{"formula": "Zr₂Al₂O₇ (amorphous)", "case": "reaction Zr-O + NH3 → Zr-NH2 + H-O of one molecule with one Zr-O bond, at the TS of a representative 2.02 Å Zr–O bond, attacked Zr with 7 O neighbours, leaving O with 1 Al and 2 Zr at 106°, 121° to the bond", "xc": "r2SCAN+rVV10", "remark": "a learned potential made the glass; other bonds change too; the attacked bond doesn't fully break", "atoms-in-molecules (AIM) charge on the Zr undergoing attack [e]": 2.65, "Bader charge on the leaving O atom [e]": -1.40, "Bader charge on the N atom of the molecule [e]": -1.49, "partial charge (Bader) on the transferred H [e]": 0.57}
{"formula": "hydroxylated α-cristobalite SiO₂(101) with 4.9 single silanols per nm²", "case": "reaction O-Co(MeCp)* + H2O → O-Co(OH)* + MeCpH (co-reactant's ligand exchange; following O-H* + Co(MeCp)2 → O-Co(MeCp)* + MeCpH; the grafted Co is bonded to one O and one OH of the surface), 1.63 nm² supercell", "xc": "transition-state theory on ωB97M-V//r2SCAN+rVV10", "remark": "r2SCAN+rVV10 missed its lab check on barriers; a higher saddle may lie on the way; a spin crossing wasn't calculated; the products lie above the transition state; the reference surface relaxed to a lower form", "log10 of the rate coefficient in s⁻¹ for crossing the barrier out of the adsorbed state at 300 °C": 4.6, "log10 of the rate coefficient in s⁻¹ for crossing the barrier out of the adsorbed state at 400 °C": 5.8}
{"formula": "As₂Se₃ (amorphous)", "case": "reaction Se-Se + HF → Se-F + H-Se of one molecule with one Se-Se bond, one 2.35 Å site chosen for a low transition-state energy, attacked Se having 1 Se and 1 As nearest neighbours, leaving Se having 1 Se and 1 As, at an angle of 92° to the bond", "xc": "r2SCAN+rVV10", "remark": "not checked against measurements; a learned potential made the glass", "ΔE(free molecule + empty glass → pre-reaction complex) [eV]": -0.45}
{"formula": "ZB AsGa", "case": "Si on the Ga site complexed with N on the As site, charge -1, Cs symmetry, local vibrational mode: the 4th highest of 5", "xc": "DFT-r2SCAN", "fractional contribution of the defect's silicon atom to the kinetic energy of the mode": 0.65, "fractional contribution to the mode kinetic energy from a Ga neighbour 2.49 Å away from the Si of the defect": 0.10, "greater of the fractional contributions to the mode kinetic energy from the 2 Ga neighbours 1.97 Å away from the N of the defect": 0.06, "fraction of the mode's kinetic energy on a Ga atom 1.97 Å from the defect's N atom (smaller fraction of 2 such atoms)": 0.06, "fractional contribution of the defect's nitrogen atom to the kinetic energy of the mode": 0.04, "mode kinetic energy fraction on As at 2.59 Å from the defect Si atom (higher value of 2 such neighbors)": 0.02}
{"formula": "gaseous FeMe2", "case": "name: dimethyliron", "xc": "binary-encounter-Bethe (BEB) theory on G0W0 levels//ωB97X-D3(BJ)", "remark": "not checked against measurements", "electron-impact ionization rate constant (Maxwellian EEDF, Te = 2 eV) [m³/s]": 3.5e-16, "electron-impact ionization rate constant (Maxwellian EEDF, Te = 3 eV) [m³/s]": 2.6e-15, "electron-impact ionization rate constant (Maxwellian EEDF, Te = 5 eV) [m³/s]": 1.6e-14, "electron-impact ionization rate constant (Maxwellian EEDF, Te = 10 eV) [m³/s]": 7.7e-14}
{"formula": "amorphous In-Ga-Zn oxide (In:Ga:Zn = 2:1:1)", "case": "O atom (neighbours Ga at 1.87 Å (which has 5 O), In at 2.08 Å (4 O), In at 2.21 Å (5 O); 1.61 Å from the defect) at an O vacancy (charge +2; the missing O was bonded to 2 In, 1 Ga and 1 Zn; nearest metals In at 2.1 Å, Ga at 2.4 Å, In at 2.7 Å, Zn at 2.7 Å and In at 3.5 Å)", "xc": "LAK with a full core hole on r2SCAN geometries", "remark": "such values missed their lab check; a learned potential made the glass", "defect-induced shift of the same atom's O K-edge onset [eV]": -0.13, "O K-edge NEXAFS centroid shift referenced to the same atom without the defect [eV]": -0.23}
{"formula": "monoclinic HfO2", "sg": "P21/c", "case": "W on Hf's site, in the growth that favours it most, with chemical potentials relative to the elements of 0 eV for W and -5.11 eV for Hf", "xc": "r2SCAN with HSE06 band edges", "remark": "not checked against measurements", "E_form at the VBM (q = -3) [eV]": 16.47}
{"formula": "diamond cubic Si", "sg": "Fd-3m", "case": "S on Si's site next to Te on Si's site, charge +1, spin 1/2, about Cs symmetry, nucleus: Si with 4 Si at 2.35 to 2.36 Å, 3.87 Å from the atom with the most spin", "xc": "DFT-HSE06", "remark": "probably depends on the cell's size; sensitive to the k-mesh", "∫(ρ↑ − ρ↓) dV over the atom's Voronoi cell [electrons]": 0.009, "PAW-sphere s spin population of the atom [electrons]": 0.002, "l = 1 component of the spin population in the atom's PAW sphere [electrons]": 0.001}
{"formula": "Ge(100)-(2×1), with one H on each dimer atom", "case": "reaction Ge-H* + ZrCl4 → Ge-Cl* + ZrHCl3 (ligand's swap with surface hydrogen), 1.28 nm² cell", "xc": "r2SCAN+rVV10", "zero-point vibrational energy (ZPVE) correction to the barrier height, measured from the adsorbed state [eV]": -0.02, "ZPE correction to the apparent activation barrier, measured from the separated reactants [eV]": -0.01, "zero-point energy correction to the adsorption energy before reaction [eV]": 0.01, "zero-point vibrational contribution to the energy of reaction, from isolated reactants to isolated products [eV]": -0.04}
{"formula": "non-crystalline In–Ga–Zn oxide with [In]:[Ga]:[Zn] = 5:1:6", "case": "Zn atom (bonded to 4 O; 2.58 Å from the defect) at an O vacancy (charge +2; the missing O was bonded to 4 Zn; nearest metals Zn at 2.5 Å, Zn at 2.6 Å, Zn at 2.6 Å, Zn at 2.9 Å and Zn at 3.0 Å)", "xc": "DFT-r2SCAN", "remark": "such values missed their lab check; a learned potential made the glass", "⁶⁷Zn quadrupolar coupling constant C_Q [MHz]": 33.7, "electric field gradient asymmetry parameter": 0.26}
{"formula": "anatase-phase TiO₂ in which sulfur replaces 1 of the oxygen atoms in 16 formula units", "case": "SG P1, stress = 0", "xc": "r2SCAN+rVV10", "remark": "not checked against measurements; functionals give different space groups", "calculated VBM–CBM gap [eV]": 1.92}
{"formula": "bare α-Al2O3(0001)", "case": "surface Al atom (bonded to 3 O, and to F of the adsorbate; 0.2 Å above the adsorbate-free surface's top heavy atom) beside intact adsorbed CH3F, coverage 0.73 per nm²", "xc": "HSE06 ΔSCF on r2SCAN+rVV10 geometries", "remark": "its lab check passed, but had no case like this", "ΔEB(Al 2p3/2) relative to the substrate line [eV]": 0.28}
{"formula": "aluminum-doped HfO₂ in the polar Pca2_1 phase, Al on 12.5% of cation sites with compensating V_O on 3.12% of O sites", "case": "biaxially strained (0%) (001) film, single Hf₂₈Al₄O₆₂ SQS, coherent polarization reversal through the tetragonal structure", "xc": "DFT-r2SCAN", "remark": "not checked against measurements; a more distorted form of the stress-free polar phase is lower; the tetragonal structure is distorted", "energy of the switched state referenced to the as-built state, dopants staying on the same sites [meV per formula unit]": 10.0, "Ps along c (ΔP/2) [μC/cm2]": 30.6}
{"formula": "gas-phase abstraction pathway from NiCl₂ + GeH₃ to NiCl + GeH₃Cl", "xc": "ωB97X-D3(BJ)", "transition-state entropy at 298 K and 1 bar (relative to the separated reactants, doublet path, step 1 of 2) [J/(mol K)]": -146.5, "zero-point contribution to the transition-state enthalpy (relative to the separated reactants, doublet path, step 1 of 2) [kJ/mol]": 9.6}
{"formula": "4H-SiC", "sg": "P63mc", "case": "Ti on Si's site next to interstitial O, in its lowest form at each charge", "xc": "DFT-HSE06", "remark": "not checked against measurements", "E_f(strained) − E_f(unstrained) for q = -2 at EF = E_VBM, hydrostatic ΔV/V0 = -1.5% [meV]": 327, "E_f(strained) − E_f(unstrained) for q = -2 at EF = E_VBM, hydrostatic ΔV/V0 = +1.5% [meV]": -318, "ΔE_form (-2% biaxial strain, (001) plane, q = -2, EF at VBM) [meV]": 627, "ΔE_form (+2% biaxial strain, (001) plane, q = -2, EF at VBM) [meV]": -983, "E_form(ε = -1%) − E_form(ε = 0), uniaxial σ ∥ [100], q = -2, EF = EV, lowest-energy orientation [meV]": 11, "E_form(ε = +1%) − E_form(ε = 0), uniaxial σ ∥ [100], q = -2, EF = EV, lowest-energy orientation [meV]": -237}
{"formula": "interstitial Si near the interface of SiO2 on Si(001) (model 3)", "case": "4.2 Å past interface 1 into the amorphous SiO₂, for q = +2 bound to 4 O, for q = 0 bound to 3 O + 1 Si", "xc": "DFT-HSE06", "remark": "one site in one model; the defect moves or rebonds away from this site", "net spin polarization N↑ − N↓ in charge state +1 [μ_B]": 1, "distance from the Si atom to its nearest bonded neighbor, O, in the +1 charge state [Å]": 1.610, "net atomic charge on the Si atom from IAO population analysis, charge state +1 [e]": 1.84, "Hirshfeld spin moment of the Si atom carrying the most spin, charge state +1 [μ_B]": 0.59}
{"formula": "Cl at the asymmetric 82° grain boundary (-1 3 -2)/(-1 0 1) in C54 TiSi2", "case": "lowest arrangement found, 4.97 solute atoms per nm², with a the shortest axis and c the longest", "xc": "RPBE", "remark": "not checked against measurements; the solute changed the boundary's structure; counted from an added atom in the bulk, though it's lower there on a host's site; a lower structure may exist", "segregation energy from an interstitial site in bulk TiSi2 (negative if bound) (mean per solute atom) [eV]": -3.74}
{"formula": "rutile (O₂Ti)", "case": "Cr on the Ti site, charge +1, spin 1/2, about C1 symmetry, nucleus: Ti with 6 O at 1.90 to 2.01 Å, 2.94 Å from the atom with the most spin", "xc": "DD-PBE0 on HSE06 geometries", "remark": "hardly checked against measurements for such a metal", "isotropic hyperfine parameter a for ⁴⁷Ti [MHz]": -8.62, "⁴⁷Ti anisotropic hyperfine coupling b (A∥ = a + 2b) [MHz]": -0.61}
{"formula": "β-Si₃N₄(0001) surface terminated with 6.0 F and 6.0 NH per nm²", "case": "etch step (*N)2(*NH)SiF + Cl(g) → (*N)2SiClF + *NH• (Cl• breaking the Si-N back bond (to *NH), from the Si side), 1.50 nm² supercell", "xc": "r2SCAN+rVV10", "remark": "the saddle covers only a later part of the step; the saddle may be that of another motion; without the halogen atom's spin-orbit coupling", "zero-point vibrational energy correction to the TS energy, with separated reactants as the zero of energy [eV]": -0.05}
{"formula": "reaction chd* → cyclo[CH₂CHCHCHCHCH]* + H* on Rh(111) precovered with 3.0 PF₃ per nm²", "case": "1.01 nm² cell, chd: 1,3-cyclohexadiene", "xc": "rev-vdW-DF2", "remark": "this method missed its lab check on clean surfaces' barriers; the saddle is mainly another motion than the bond's breaking; the clean surface's value is doubtful", "transition-state energy relative to that on the clean surface, both referenced to the gas phase [eV]": 0.16}
{"formula": "H at an interstitial site in amorphous In-Si-Zn oxide (In:Si:Zn = 3:1:2 at. ratio)", "xc": "HISS", "remark": "a learned potential made the glass; the activation energy is too high, to judge by measurements on In-Ga-Zn oxides", "standard deviation across samples of the long-range diffusion barrier starting from the lowest-energy site, charge +1 [eV]": 0.19}
{"formula": "the gas-phase oxidative addition TaHCp2 + Cl2 → TaHCp2Cl2", "xc": "collision theory for hard spheres 5 Å across", "remark": "not checked against measurements; no saddle was found, and the real rate may be far lower; one step's saddle wasn't found in DFT; needs a change of spin, so may be far slower; may be far slower at low pressure", "upper limit on log10 of the high-pressure limiting rate coefficient in cm³ molecule⁻¹ s⁻¹ for the singlet channel at 100 °C": -9.5, "upper limit on log10 of the high-pressure limiting rate coefficient in cm³ molecule⁻¹ s⁻¹ for the singlet channel at 200 °C": -9.5, "upper limit on log10 of the high-pressure limiting rate coefficient in cm³ molecule⁻¹ s⁻¹ for the singlet channel at 300 °C": -9.4, "upper limit on log10 of the high-pressure limiting rate coefficient in cm³ molecule⁻¹ s⁻¹ for the singlet channel at 400 °C": -9.4}
{"formula": "ordered Mg₀.₅Zn₀.₅O", "sg": "Pmc2₁, no. 26", "case": "Ge on the Zn site, chemically ordered alloy", "xc": "DD-RSH-CAM", "nearest-neighbor Ge-O distance (charge state +2) [Å]": 1.76, "magnitude of the Ge displacement from its lattice site for defect charge +2 [Å]": 0.01, "nearest-neighbor Ge-O distance (charge state 0) [Å]": 1.89, "magnitude of the Ge displacement from its lattice site for defect charge 0 [Å]": 0.03}
{"formula": "ScAl7N8", "sg": "Cm", "case": "K on Al's site, an ordered alloy, on the 2a site with 4 N neighbours at a mean 1.91 Å, in the growth that favours it most, with chemical potentials relative to the elements of 0 eV for K and -2.23 eV for Al", "xc": "r2SCAN with HSE06 band edges + a polaron self-interaction correction", "remark": "a lower state may be missing; the host itself is unstable; the chemical potentials are unsure; not converged with the cell's size; not checked against measurements", "E_form at the VBM (q = -1) [eV]": 7.85}